First-principles data

With G0W0 from r2SCAN (with r2SCAN's spin-orbit coupling added), we obtain for Ir3TeBr7 [P3m1] a calculated lowest direct energy gap at the G0W0 level including spin–orbit interaction of 2.22 eV and a lowest direct bandgap relative to the fundamental bandgap (one-shot GW with spin-orbit interaction) of 0.00 eV.
Calculations on monoclinic LaOSe [#14] with G0W0 from r2SCAN (with r2SCAN's spin-orbit coupling added) yield a calculated lowest direct energy gap at the G0W0 level including spin–orbit interaction of 2.47 eV and a lowest direct bandgap relative to the fundamental bandgap (one-shot GW with spin-orbit interaction) of 0.74 eV.
With G0W0 from r2SCAN (with r2SCAN's spin-orbit coupling added), we obtain for tetragonal NaAuF4 [#140] a calculated lowest direct energy gap at the G0W0 level including spin–orbit interaction of 6.21 eV and a lowest direct bandgap relative to the fundamental bandgap (one-shot GW with spin-orbit interaction) of 0.00 eV.
Calculations on TlHg(NO2)3 [R3] with G0W0 from r2SCAN (with r2SCAN's spin-orbit coupling added) yield a calculated lowest direct energy gap at the G0W0 level including spin–orbit interaction of 4.12 eV and a lowest direct bandgap relative to the fundamental bandgap (one-shot GW with spin-orbit interaction) of 0.77 eV.
Calculations on LiRhO2 [Fd-3m] with G0W0 from r2SCAN (with r2SCAN's spin-orbit coupling added) yield a calculated lowest direct energy gap at the G0W0 level including spin–orbit interaction of 3.13 eV and a lowest direct bandgap relative to the fundamental bandgap (one-shot GW with spin-orbit interaction) of 0.00 eV.
Calculations on orthorhombic PbBrCl [#62] with G0W0 from r2SCAN (with r2SCAN's spin-orbit coupling added) yield a calculated lowest direct energy gap at the G0W0 level including spin–orbit interaction of 4.56 eV and a lowest direct bandgap relative to the fundamental bandgap (one-shot GW with spin-orbit interaction) of 0.20 eV.
With G0W0 from r2SCAN (with r2SCAN's spin-orbit coupling added), we obtain for cubic TlSbO3 [#199] a calculated lowest direct energy gap at the G0W0 level including spin–orbit interaction of 4.05 eV and a lowest direct bandgap relative to the fundamental bandgap (one-shot GW with spin-orbit interaction) of 0.01 eV.
Calculations on tetragonal Hg2GeSe4 [#82] with G0W0 from r2SCAN (with r2SCAN's spin-orbit coupling added) yield a calculated lowest direct energy gap at the G0W0 level including spin–orbit interaction of 1.24 eV and a lowest direct bandgap relative to the fundamental bandgap (one-shot GW with spin-orbit interaction) of 0.00 eV.
With G0W0 from r2SCAN (with r2SCAN's spin-orbit coupling added), we obtain for RbLaSe2 [R-3m] a calculated lowest direct energy gap at the G0W0 level including spin–orbit interaction of 3.89 eV and a lowest direct bandgap relative to the fundamental bandgap (one-shot GW with spin-orbit interaction) of 0.41 eV.
Calculations on ZnTa2O6 [P312] with G0W0 from r2SCAN (with r2SCAN's spin-orbit coupling added) yield a calculated lowest direct energy gap at the G0W0 level including spin–orbit interaction of 4.74 eV and a lowest direct bandgap relative to the fundamental bandgap (one-shot GW with spin-orbit interaction) of 0.01 eV.
Calculations on Cs2Ca2BrCl5 [P4/m] with G0W0 from r2SCAN (with r2SCAN's spin-orbit coupling added) yield a calculated lowest direct energy gap at the G0W0 level including spin–orbit interaction of 8.38 eV and a lowest direct bandgap relative to the fundamental bandgap (one-shot GW with spin-orbit interaction) of 0.18 eV.
With G0W0 from r2SCAN (with r2SCAN's spin-orbit coupling added), we obtain for orthorhombic TlNO2 [#38] a calculated lowest direct energy gap at the G0W0 level including spin–orbit interaction of 4.17 eV and a lowest direct bandgap relative to the fundamental bandgap (one-shot GW with spin-orbit interaction) of 0.91 eV.
Calculations on tetragonal BaI2 [#129] with G0W0 from r2SCAN (with r2SCAN's spin-orbit coupling added) yield a calculated lowest direct energy gap at the G0W0 level including spin–orbit interaction of 4.59 eV and a lowest direct bandgap relative to the fundamental bandgap (one-shot GW with spin-orbit interaction) of 0.01 eV.
Calculations on BaTa2O6 [P4/mmm] with G0W0 from r2SCAN (with r2SCAN's spin-orbit coupling added) yield a calculated lowest direct energy gap at the G0W0 level including spin–orbit interaction of 4.20 eV and a lowest direct bandgap relative to the fundamental bandgap (one-shot GW with spin-orbit interaction) of 0.35 eV.
Calculations on orthorhombic AgNO2 [#44] with G0W0 from r2SCAN (with r2SCAN's spin-orbit coupling added) yield a calculated lowest direct energy gap at the G0W0 level including spin–orbit interaction of 4.06 eV and a lowest direct bandgap relative to the fundamental bandgap (one-shot GW with spin-orbit interaction) of 0.51 eV.
Calculations on double perovskite Sr2YSbO6 with G0W0 from r2SCAN (with r2SCAN's spin-orbit coupling added) yield a calculated lowest direct energy gap at the G0W0 level including spin–orbit interaction of 6.57 eV and a lowest direct bandgap relative to the fundamental bandgap (one-shot GW with spin-orbit interaction) of 0.07 eV.
Calculations on orthorhombic CsYHgSe3 [#63] with G0W0 from r2SCAN (with r2SCAN's spin-orbit coupling added) yield a calculated lowest direct energy gap at the G0W0 level including spin–orbit interaction of 2.72 eV and a lowest direct bandgap relative to the fundamental bandgap (one-shot GW with spin-orbit interaction) of 0.00 eV.
Calculations on orthorhombic CaO2 [#33] with G0W0 from r2SCAN yield a calculated lowest direct energy gap at the G0W0 level including spin–orbit interaction of 7.04 eV and a lowest direct bandgap relative to the fundamental bandgap (one-shot GW with spin-orbit interaction) of 0.00 eV.
Calculations on orthorhombic Cs2Pt3S4 [#69] with G0W0 from r2SCAN (with r2SCAN's spin-orbit coupling added) yield a calculated lowest direct energy gap at the G0W0 level including spin–orbit interaction of 2.89 eV and a lowest direct bandgap relative to the fundamental bandgap (one-shot GW with spin-orbit interaction) of 0.12 eV.
Calculations on orthorhombic AlO(OH) [#19] with G0W0 from r2SCAN yield a calculated lowest direct energy gap at the G0W0 level including spin–orbit interaction of 9.53 eV and a lowest direct bandgap relative to the fundamental bandgap (one-shot GW with spin-orbit interaction) of 0.00 eV.
With G0W0 from r2SCAN (with r2SCAN's spin-orbit coupling added), we obtain for ZrSnF6 [Fm-3m] a calculated lowest direct energy gap at the G0W0 level including spin–orbit interaction of 7.53 eV and a lowest direct bandgap relative to the fundamental bandgap (one-shot GW with spin-orbit interaction) of 0.00 eV.
Calculations on orthorhombic LuTeBr [#59] with G0W0 from r2SCAN (with r2SCAN's spin-orbit coupling added) yield a calculated lowest direct energy gap at the G0W0 level including spin–orbit interaction of 2.56 eV and a lowest direct bandgap relative to the fundamental bandgap (one-shot GW with spin-orbit interaction) of 0.14 eV.